DFT results

tungsten tantalum silicide WTaSi4 (space group Cmme) by DFT-r2SCAN => density of states within about 0.4 eV of the Fermi level 0.216 states/eV per atom